DFT results

[r2SCAN meta-GGA] BeZnS2 (P-4m2): excess enthalpy over a mechanical mixture of F-43m ZnS and F-43m BeS = 31.29 meV per atom